rock-salt BaS (space group Fm-3m), at 1 GPa | PBEsol | static relative permittivity: 14; vs observed: BaS (Fm-3m) at ambient pressure: static permittivity 11.3